With PBE, we obtain for trigonal Al2 Au3 Cu2 Pd2 in P3m1 (+0.75% uniaxial strain along [0001]) a calculated energy gap of 0.00 eV.

With LDA, we obtain for NbMoS4 in P-3m1 (-1.6% biaxial strain in the (0001) plane) a calculated energy gap of 0.00 eV.

With SCAN, we obtain for Fe2Pt3Ni3 in Pmm2 a calculated energy gap of 0.00 eV.

Calculations on cubic B12 Sc1 in Fm-3m with RPBE yield a calculated energy gap of 0.00 eV. Measurements on B12 Sc1 (phase not stated) find a band gap of 0 eV (a metal, no gap).

Calculations on In3GaSe3S in P3m1 (+0.75% biaxial strain in the (0001) plane) with HSE06@PBE yield a calculated energy gap of 0.95 eV.

With r2SCAN, we obtain for Sc4InN5 in Immm (+3% biaxial strain in the (001) plane, other dimensions held) a calculated energy gap of 0.99 eV.

With HSE06@PBE, we obtain for orthorhombic B3 Ga1 N3 P1 in Pmm2 (at 8 GPa) a calculated energy gap of 2.39 eV.

With GW (G₀W₀@PBEsol), we obtain for tetragonal ordered CsCl0.5Br0.5 in P4/mmm (+3% biaxial strain in the (001) plane) a calculated energy gap of 6.88 eV.

Calculations on trigonal ordered Ga0.5Al0.5N in P3m1 (+1% biaxial strain in the (0001) plane) with r2SCAN yield a calculated energy gap of 3.31 eV.

Calculations on monoclinic Ge2 O8 Pb1 Si1 in C2 (on the lattice of SnGe2SiO8) with HSE06@PBE yield a calculated energy gap of 3.23 eV.

With SCAN, we obtain for tetragonal I1 P2 S4 Sc1 in P4/mmm a calculated energy gap of 0.00 eV.

With WC, we obtain for an isolated sheet of Re1 S4 V1 a calculated energy gap of 1.14 eV.

With PBE0@PBE, we obtain for MgAl2O4 in Imma a calculated energy gap of 7.05 eV.

Calculations on rutile HfO2 (+0.8% biaxial strain in the (001) plane) with HSE06@PBE yield a calculated energy gap of 5.78 eV. Experiment gives unstrained HfO2 (monoclinic, P21/c) a band gap of 5.7 eV.

With HSE06, we obtain for Cd2GeSiO6 in R3 (+1.6% uniaxial strain along [0001]) a calculated energy gap of 3.67 eV.

Calculations on HfGeSi2O8 in C2 with PBE yield a calculated energy gap of 4.42 eV.